| Formula | Space group | System | Functional | Remark | Result |
|---|---|---|---|---|---|
| TaAl3 | I4/mmm | D022 structure, under a constant hydrostatic tension of 2 GPa, in tension along [001], other stresses relaxed, stress and strain counted from the hydrostatic state | DFT (r2SCAN) | past the first instability in r2SCAN | true tensile stress (at 30% tensile strain) 29.9 GPa |
| Ru | P63/mmc | ordered alloy with Cu on 1 of 16 Ru sites, neutral Ru15Cu cell of symmetry P-6m2, in tension along [0001], other stresses relaxed | DFT (r2SCAN) | run without spin, though a magnetic state lies lower at the highest stress | true tensile stress (at 1% tensile strain) 5.13 GPa; true tensile stress (at 2.5% tensile strain) 12.3 GPa; true tensile stress (at 5% tensile strain) 22.5 GPa; true tensile stress (at 7.5% tensile strain) 30.2 GPa; true tensile stress (at 8.8% tensile strain) 32.3 GPa; true tensile stress (at 10% tensile strain) 32.8 GPa |